Simulation summary

Compound & Symmetry & Method & Remark & Result \\
\hline
NbBiPb$_2$O$_6$ & No. 38 & PBE & doubtful: the k-points may have missed a band edge, or a crossing of bands & hole mass (harmonic mean over directions) 0.913 m_e \\
ordered Hf$_{0.5}$Zr$_{0.5}$O$_2$ & No. 7 & PBEsol & - & lattice constant a 5.105 Å; lattice constant b 5.186 Å; lattice constant c 5.270 Å; density 8.057 g/cm³; mean distance to the nearest neighbour 2.074 Å; β of the conventional cell 99.59 ° \\